monoclinic PbPt8 (C2/m), no spin | r²SCAN | formation energy from the elements: 0.0 eV per atom